With transition-state theory on optB88-vdW//r2SCAN+rVV10, we obtain for the reaction O-H* + WF6 → O-WF5* + HF at a full inhibitor layer of bis(dimethylamino)dimethylsilane (bound by SiMe2(NMe2)2 + H* → SiC4H12N* + C2H7N; 2.1 per nm²) on a-SiO2 slab with 4.1 surface OH per nm² (1.45 nm² periodic slab, gas held at 10 Pa) (remark: not checked against measurements; one patch of a glass that a learned potential made; the slab has a lower form; with estimated vibrations) a log10 of the site-normalised net rate (s⁻¹) at 250 °C, parallel reactions not considered of -9.1, a log10 of the site-normalised net rate (s⁻¹) at 400 °C, parallel reactions not considered of -7.4 and a log10 of the site-normalised net rate (s⁻¹) at 550 °C, parallel reactions not considered of -6.2. With transition-state theory on ωB97M-V//r2SCAN+rVV10, we obtain for the reaction O-H* + MoCp2H2 → O-MoH2(C5H5)* + CpH (MoCp2H2 = bis(cyclopentadienyl)dihydridomolybdenum) at a full inhibitor layer of (dimethylamino)trimethylsilane (bound by SiMe3(NMe2) + H* → SiC3H9* + C2H7N; 2.7 per nm²) on a-Al2O3 slab with 7.2 surface OH per nm² (1.11 nm² periodic slab, gas held at 10 Pa) (remark: not checked against measurements; from a constrained structure, not a true saddle; one patch of a glass that a learned potential made; the final products' energy is unknown; the slab has a lower form; with estimated vibrations) a log10 of the site-normalised net rate (s⁻¹) at 150 °C, parallel reactions not considered of -47.9, a log10 of the site-normalised net rate (s⁻¹) at 250 °C, parallel reactions not considered of -38.9 and a log10 of the site-normalised net rate (s⁻¹) at 350 °C, parallel reactions not considered of -32.8. With transition-state theory on rev-vdW-DF2//r2SCAN+rVV10, we obtain for the reaction [C4H7O2]* + HfCl4 → Cl* + [C4H7O2]HfCl3 at a full inhibitor layer of butanoic acid (bound by nPrCOOH + NH2* → C4H7O2* + NH3; 4.3 per nm²) on amorphous Si3N4 with 4.3 NH2 and 4.3 NH per nm² (1.16 nm² cell, gas at 10 Pa) (remark: not checked against measurements; a higher saddle may lie on the way; an unconfirmed saddle; its edge-sharing tetrahedra may be unusually reactive; one patch of a glass that a learned potential made; the separated products may be too high; the slab has a lower form; with estimated vibrations) a log10 of the site-normalised net rate (s⁻¹) at 150 °C, parallel reactions not considered of -25.2, a log10 of the site-normalised net rate (s⁻¹) at 250 °C, parallel reactions not considered of -20.7 and a log10 of the site-normalised net rate (s⁻¹) at 350 °C, parallel reactions not considered of -17.7.